Computed values

MgZn2Se3 in Cc | DFT (r2SCAN) | calculated energy gap: 2.3 eV
Mo₄MnFe₃Si₄ in No. 6 | DFT (r2SCAN) | calculated energy gap: 0.0 eV
InNbF₈ in No. 15 | r²SCAN+rVV10 | calculated energy gap: 5.0 eV
CaSe in No. 194 | hybrid DFT (HSE06) | calculated energy gap: 3.2 eV [lab value: CaSe (phase not stated): band gap 3.85 eV (2 K, indirect, X-Γ)]
Ba₃Sn₄Ge₂ in No. 12 | DFT (r2SCAN) | calculated energy gap: 0.0 eV
Ni₂CoMoO₆ in No. 13 | r²SCAN+U | calculated energy gap: 1.6 eV
MoSbO₅ in No. 7 | r²SCAN+rVV10 | calculated energy gap: 1.5 eV
Sr₃AuPO₂ in No. 25 | DFT (r2SCAN) | calculated energy gap: 0.0 eV
BaV₃Rh₅ in No. 11 | DFT (r2SCAN) | calculated energy gap: 0.0 eV
NaAgFe2S4 in I-4 | hybrid DFT (HSE06) | calculated energy gap: 2.0 eV
SrMnO₂(SO₄) in No. 2 | r²SCAN+U | calculated energy gap: 1.2 eV
NdMnAsTe in No. 59 | hybrid DFT (HSE06) (remark: 4f levels left out) | calculated energy gap: 0.6 eV
V₂FeIr in No. 63, spin-restricted | DFT (r2SCAN) | calculated energy gap: 0.0 eV
RbBa₃SrFe₄TaO₁₃ in No. 186 | DFT (r2SCAN) | calculated energy gap: 2.1 eV
Li3Nb3Mo4B20 in Imm2 | hybrid DFT (HSE06) | calculated energy gap: 0.0 eV
CuCoAuSe3 in P4/nmm | r²SCAN+rVV10 | calculated energy gap: 0.0 eV
Y₂WN₄ in No. 227 | DFT (r2SCAN) | calculated energy gap: 1.3 eV
MgVCrCuZnSn in No. 8 | DFT (r2SCAN) | calculated energy gap: 0.0 eV
ordered In₀.₅Al₀.₅Sb in No. 115 | r²SCAN+rVV10 | calculated energy gap: 1.0 eV
Zr₄C₃N in No. 166 | DFT (r2SCAN) | calculated energy gap: 0.0 eV
Mn₂TcO₆ in No. 162 | hybrid DFT (HSE06) | calculated energy gap: 2.2 eV
Zr6Nb3C2N7 in P-6m2 | DFT (r2SCAN) | calculated energy gap: 0.0 eV
LiSrP in Pnma | DD-RSH-CAM with spin-orbit coupling | calculated energy gap: 2.1 eV
cubic antiperovskite Mg₃PN | hybrid DFT (HSE06) | calculated energy gap: 2.5 eV